- (0001)-oriented wurtzite AlN between short-circuited (110)-oriented NiAl electrodes, 8 cation planes thick, CsCl-type NiAl strained to fit the film, abrupt single-domain model, polarized from bottom to top, with one N moved from the film's outermost layer into the electrode at the top interface, one per 42 Å², neutral cell: r²SCAN+rVV10 (remark: not checked against measurements; the electrode is strained by up to 6.0%; includes a slide or shear of the stack; includes the electrode's rearranging) N transfer energy from the film into the electrode 4.56 eV
- wurtzite Al0.67Sc0.33N(0001) capacitor with short-circuited Ir(111) electrodes, 8 cation planes thick, ordered alloy with zigzag chains of the rarer cation, fcc Ir strained to fit the film, abrupt single-domain model, polarized from bottom to top, with one N moved from the film's outermost layer into the electrode at the bottom interface, one per 55 Å², neutral cell: LDA on r²SCAN+rVV10 geometries (remark: not checked against measurements) N transfer energy from the film into the electrode 2.44 eV
- a shorted capacitor of wurtzite Al0.67Sc0.33N (0001) between Mo(110) electrodes, 8 cation planes thick, ordered alloy with zigzag chains of the rarer cation, bcc Mo strained to fit the film, abrupt single-domain model, polarized from bottom to top, with one N moved from the film's outermost layer into the electrode at the bottom interface, one per 83 Å², neutral cell: RPBE on r²SCAN+rVV10 geometries (remark: not checked against measurements; includes a change in the film far from the defect; includes a slide or shear of the stack) N transfer energy from the film into the electrode 1.54 eV
- (0001)-oriented wurtzite AlN between short-circuited (110)-oriented RuAl electrodes, 8 cation planes thick, CsCl-type RuAl strained to fit the film, abrupt single-domain model, polarized from bottom to top, with one N moved from the film's outermost layer into the electrode at the top interface, one per 83 Å², neutral cell: PBEsol on r²SCAN+rVV10 geometries (remark: not checked against measurements; the electrode is strained by up to 6.2%; an electrode reconstructed) N transfer energy from the film into the electrode 2.49 eV